DFT results

We ran DFT-r2SCAN on LaNi4B (space group P6/mmm) and found that its mass per unit volume is 8.26 g/cm3, its E_hull (compound itself excluded from the hull) is -2 meV per atom, its cohesive energy Ec is 5.17 eV/atom and its electronic DOS g(EF) is 0.40 per eV per atom.

We ran DFT-r2SCAN on Ca4SiP4 (space group P-43n) and found that its mass per unit volume is 2.49 g/cm3, its E_hull (compound itself excluded from the hull) is -43 meV per atom and its cohesive energy Ec is 4.18 eV/atom.

When Ca₃CdS₄ (space group C2/m) is calculated with r2SCAN+rVV10, the mass per unit volume is 3.38 g/cm3, the E_hull (compound itself excluded from the hull) is 28 meV per atom and the cohesive energy Ec is 4.57 eV/atom.

We ran DFT-r2SCAN on ScZr₂W₆ (space group P3̄m1) and found that its mass per unit volume is 13.29 g/cm3, its E_hull (compound itself excluded from the hull) is 29 meV per atom, its cohesive energy Ec is 7.08 eV/atom and its electronic DOS g(EF) is 0.69 per eV per atom.

We ran r2SCAN+rVV10 on Rb₉I₇ (space group Fm3̄m) and found that its mass per unit volume is 3.26 g/cm3, its E_hull (compound itself excluded from the hull) is 96 meV per atom and its cohesive energy Ec is 2.50 eV/atom.

We ran DFT-r2SCAN on Y₂MgNi₂ (space group P4/mbm) and found that its mass per unit volume is 5.25 g/cm3, its E_hull (compound itself excluded from the hull) is 5 meV per atom, its cohesive energy Ec is 4.17 eV/atom and its electronic DOS g(EF) is 0.72 per eV per atom.

We ran DFT-r2SCAN on Tb₂Ni₃Ir (space group R3̄m) and found that its mass per unit volume is 12.09 g/cm3, its E_hull (compound itself excluded from the hull) is -8 meV per atom and its electronic DOS g(EF) is 1.06 per eV per atom.

We ran DFT-r2SCAN on CaBiO₂Br (space group Cmcm) and found that its mass per unit volume is 6.04 g/cm3 and its cohesive energy Ec is 4.39 eV/atom.

We ran DFT-r2SCAN on Na₂ZrO₃ (space group C2/m) and found that its mass per unit volume is 4.13 g/cm3, its E_hull (compound itself excluded from the hull) is -162 meV per atom and its cohesive energy Ec is 5.54 eV/atom. Measurements on Na2ZrO3 (C2/c) find a density of 4 g/cm³.

We ran r2SCAN+rVV10 on Lu₃SbS₆ (space group C2/c) and found that its mass per unit volume is 5.70 g/cm3, its E_hull (compound itself excluded from the hull) is 26 meV per atom and its cohesive energy Ec is 5.31 eV/atom.

We ran DFT-r2SCAN on chalcopyrite-type LiPN₂ and found that its mass per unit volume is 2.95 g/cm3, its E_hull (compound itself excluded from the hull) is -212 meV per atom and its cohesive energy Ec is 4.60 eV/atom.

We ran DFT-r2SCAN on SmNiSb (space group P63/mmc) and found that its mass per unit volume is 8.31 g/cm3, its E_hull (compound itself excluded from the hull) is 55 meV per atom and its electronic DOS g(EF) is 0.43 per eV per atom.